| crystal | space group | system | theory | remark | misfit volume per Mg solute atom with respect to the pure host [Å3] |
|---|---|---|---|---|---|
| elemental silicon (Si) | Fd-3m, no. 227 | ordered Mg-for-Si substitution (1 per 16 Si sites), neutral Si15Mg cell of symmetry F-43m | DFT (r2SCAN) | good to about 1 Å³ | 11.1 |